Calculated properties

Formula, Symmetry, Case, Theory, Remark, Result
zinc-blende AlP, F-43m, interstitial Ni, HSE06, a lower state may be missing; less sure for a partly filled d or f shell; this method missed its lab check, transition level above valence band (+1/0) 1.09 eV; transition level below conduction band (+1/0) 1.19 eV
gas-phase reaction BHF2 → BHF + F, -, -, PBE0-D3(BJ), -, B-F distance to the leaving ligand in the reactant 1.313 Å; total Wiberg-Mayer bond order to the leaving ligand 1.01; relaxed force constant of the bond that breaks 703 N/m; Bader charge on the leaving ligand in the reactant -0.83 e; electronic dissociation energy to unrelaxed fragments 716 kJ/mol
gaseous ZrCp(NMe2)2⁺, -, cation of: (cyclopentadienyl)bis(dimethylamido)zirconium, ωB97M-V//ωB97X-D3(BJ), -, ground-state spin multiplicity 1
an isolated pair of neutral V and Se atoms, -, "lowest electronic state found, the interaction energy over the bare nuclei's repulsion", scalar-relativistic r2SCAN, not checked against measurements; r2SCAN's free V atom has a configuration that isn't the lowest in CCSD(T), screening function (1.5 Å apart) 0.00119; screening function (1.6 Å apart) 0.000547; screening function (1.8 Å apart) -0.000260; screening function (2 Å apart) -0.000649
wurtzite Ga0.75Sc0.25N with Al on 16.7% of the cation sites, -, "stress-free, one quasi-random Ga28Sc12Al8N48 cell", r2SCAN+rVV10, -, mean Born effective charge of Ga (perpendicular to c) 2.67 e; mean Born effective charge of Ga (along c) 2.77 e; mean Born effective charge of Al (perpendicular to c) 2.67 e; mean Born effective charge of Al (along c) 2.78 e; mean Born effective charge of Sc (perpendicular to c) 3.01 e; mean Born effective charge of Sc (along c) 3.29 e
one silver atom on an unsupported 1H-MoSe2 monolayer with a pair of selenium vacancies stacked directly above one another in the two faces, -, at its adsorption site, r2SCAN+rVV10, this method missed its lab check, distance from the sheet's mid-plane 2.24 Å
reaction Ir(C2H4)2(Cp)* → Ir(cyclo[CCHCHCHCH])(C2H4)2* + H* on Ir(211) precovered with 5.5 H per nm², -, supercell area of 1.82 nm², rev-vdW-DF2, this method missed its lab check on clean surfaces' barriers; the clean surface's value is doubtful; it binds differently on the clean surface, "energy of the transition state less that on the clean surface, both relative to the gas 1.37 eV"
intermetallic CaAuIn, #62, "at the r2SCAN equilibrium geometry, lattice constants ordered b < a < c", PBEsol, -, mean Fermi velocity 6.02 ×10⁵ m/s
Si, -, "pair made of gallium at a substitutional site and a carbon interstitial (Ga_Si–C_i), charge 0, spin 1/2, about C2v symmetry, nucleus: Si with 4 Si at 2.33 to 2.36 Å, 3.23 Å from the atom with the most spin, mean of 4 alike", PBEsol on HSE06 geometries, -, net spin on the atom (in its Voronoi cell) 0.035 electrons
bare TiN(100) versus amorphous Si3N4 with 4.3 NH2 and 4.3 NH per nm², -, "initial uptake of (1-ethyl-1,4-cyclohexadiene)(ethylbenzene)ruthenium with no inhibitor, precursor at 10 Pa", transition-state theory on rev-vdW-DF2//r2SCAN+rVV10 (no better than guessing on published processes), "this method missed its lab check on sticking probabilities; first steps on ideal surfaces, not a film's selectivity; one patch of a glass that a learned potential made; the limits are for a further step that takes 1 s or no time; the slab has a lower form; this approach missed its lab check on selectivity; uptake on Si3N4 is rough; uptake on TiN(100) may be too low", lower limit of log10 of the uptake rate on TiN(100) over that on Si3N4 (150 °C) 5.5; lower limit of log10 of the uptake rate on TiN(100) over that on Si3N4 (250 °C) 4.7; lower limit of log10 of the uptake rate on TiN(100) over that on Si3N4 (350 °C) 4.2; upper limit of log10 of the uptake rate on TiN(100) over that on Si3N4 (150 °C) 11.6; upper limit of log10 of the uptake rate on TiN(100) over that on Si3N4 (250 °C) 8.9; upper limit of log10 of the uptake rate on TiN(100) over that on Si3N4 (350 °C) 7.2
amorphous In-Ga-Zn oxide (In:Ga:Zn = 2:3:1), -, "O atom (bonded to 2 Ga and 1 Zn at 1.78 to 2.00 Å), defect-free, quenched sample 1", HSE06 on r2SCAN geometries, such values missed their lab check; a learned potential made the glass, quadrupole coupling C_Q of ¹⁷O -3.96 MHz
gas-phase reaction InH2(SH) → InH2 + SH, -, -, r2SCAN-D4//PBE0-D3(BJ), not checked against measurements, bond dissociation enthalpy at 298 K 323.7 kJ/mol
I-precovered Ru(0001) (2.5 I per nm²) with adsorbed PF3, -, supercell area of 1.59 nm², optB88-vdW//rev-vdW-DF2, the same calculation in rev-vdW-DF2 missed its lab check on clean surfaces; the layer rearranges into a lower form than its reference; the search may have missed a lower arrangement of the layer; the clean surface's cell may differ in width, change in adsorption energy from the clean surface (positive if weaker) -0.08 eV
amorphous oxide with a metal composition of In:Ga:Zn = 1:1:4, -, "In atom (neighbours O at 2.12, 2.15, 2.18 and 2.22 Å; nearest metal Zn at 3.06 Å; 1.7 Å from the defect) with the most spin in its sphere at an O vacancy (charge +1; the missing O was bonded to 2 In and 2 Zn; nearest metals In at 1.7 Å, Zn at 2.0 Å, Zn at 2.3 Å, Ga at 3.0 Å and In at 3.1 Å)", LAK on r2SCAN geometries, not checked against measurements; a learned potential made the glass; the isotropic part lacks core polarization; this form is never the stable one in HSE06, isotropic ¹¹⁵In hyperfine coupling 2398 MHz; principal ¹¹⁵In hyperfine value (smallest in size) 2314 MHz; principal ¹¹⁵In hyperfine value (middle in size) 2320 MHz; principal ¹¹⁵In hyperfine value (largest in size) 2561 MHz
intermetallic Al3Ti, #139, "atomic site-swapping disorder, Al3Ti-type structure, Bragg-Williams order parameter 0.00, 1 for perfect order and 0 for a random alloy, static atoms, direction-averaged", PBEsol + Kubo-Greenwood, "not checked against measurements; a cell changed shape, which a film might not allow", residual resistivity 113 μΩ cm
gaseous TiMe3⁺, -, "singlet, cation of: trimethyltitanium", ωB97X-D3(BJ), -, Hirshfeld charge on the Ti atom 0.89 e; Hirshfeld charge on each methyl ligand 0.04 e